Formula  Functional  Remark  Result
amorphous Hf57Mg43 oxide  r2SCAN+rVV10  a learned potential made the glass  gravimetric density 7.463 g/cm^3; Young's modulus of elasticity 147 GPa; average cation CN 5.75; average bond distance 2.075 Å; formation energy -3.45 eV/atom
a-Ge0.21Si0.09Te0.476Se0.224  a learned potential  -  specific mass 4.656 g/cm^3; number density 29.14 atoms/nm³; average coordination number 2.646
a-Si-C-N (6 at.% C and 5 at.% N, balance Si, mass density 2.272 g cm⁻³)  r2SCAN with HSE06's shift  a learned potential made the glass; this method failed a lab check: refractive index  refractive index at a wavelength of 633 nm 4.206
a-Ta0.86Hf0.14O2.43  r2SCAN+rVV10  a learned potential made the glass  gravimetric density 7.442 g/cm^3; Young's modulus of elasticity 91.9 GPa; average cation CN 5.71; average bond distance 1.976 Å; formation energy -3.10 eV/atom
amorphous As27Ge22Se42Te9  r2SCAN with HSE06's shift  a learned potential made the glass; this method failed a lab check: Tauc gap, between like materials  calculated band gap energy by the Tauc method 1.13 eV
amorphous Sn52Zn32W16 oxide  r2SCAN  a learned potential made the glass  zero-frequency dielectric constant 15.2
amorphous Co71B15W14  r2SCAN  a learned potential made the glass  gravimetric density 10.73 g/cm^3; average coordination number 12.3; average bond distance 2.480 Å; formation energy 0.111 eV/atom
a-Ta0.65Al0.27Hf0.08O2.19  r2SCAN with HSE06's shift  a learned potential made the glass  calculated band gap energy by the Tauc method 4.85 eV; refractive index at a wavelength of 633 nm 1.987